DFT results

Ti₃Fe₃CN₅ [P3m1], on the lattice of Ti3Al3CN5 by PBEsol -> average DOS within approximately ±0.4 eV of the Fermi level 0.642 states/eV per atom, degree of spin polarisation around EF -38.86 %, maximum local spin moment 1.151 μ_B
Nb₃Mn₅Co₃Al [P3m1] by HSE06 -> average DOS within approximately ±0.4 eV of the Fermi level 0.684 states/eV per atom
LaFe₂Ga [P6₃/mmc], spins alternating (11-20) planes by r2SCAN -> average DOS within approximately ±0.4 eV of the Fermi level 0.870 states/eV per atom, maximum local spin moment 2.535 μ_B, energy relative to the ferromagnetically initialized state 142.2 meV per Fe atom
HfSc3Zn2Al6 [R3m] by PBEsol -> average DOS within approximately ±0.4 eV of the Fermi level 0.641 states/eV per atom